DFT results

Formula & Space group & Case & Method & Remark & Result \\
\hline
WPI & P-6m2 & - & PBE+D3(BJ) & - & density of states within about 0.2 eV of the Fermi level 0.545 states/eV per atom \\
AuGaO2 & P6_3/mmc & - & PBEsol & doubtful & density of states within about 0.2 eV of the Fermi level 0.057 states/eV per atom \\
CuZnO2 & P-6m2 & - & r²SCAN & - & density of states within about 0.2 eV of the Fermi level 0.239 states/eV per atom; mean Fermi velocity 3.639 10⁵ m/s; spin polarisation near the Fermi level -69.51 % \\
Nb2SnMoS8 & - & 2D sheet, +3.2% uniaxial strain along the shortest lattice vector & GFN1-xTB (tight binding) & - & density of states within about 0.2 eV of the Fermi level 0.586 states/eV per atom; energy relative to the unstrained cell 5.061 meV/atom; uniaxial stress, positive in tension 1.644 N/m \\
Co2AgAu & P-6m2 & [1-100] axis strained uniaxially by +1.5% & r²SCAN & - & density of states within about 0.2 eV of the Fermi level 0.639 states/eV per atom; spin polarisation near the Fermi level -56.62 %; largest spin moment on one atom 2.049 μB \\
Al2B3N4Sb & Cm & - & PBEsol & - & density of states within about 0.2 eV of the Fermi level 0.136 states/eV per atom \\
Ru2SiO & P-6m2 & - & LDA & - & density of states within about 0.2 eV of the Fermi level 0.955 states/eV per atom \\
Sc2In & P63/mmc & - & PBE & - & density of states within about 0.2 eV of the Fermi level 1.355 states/eV per atom \\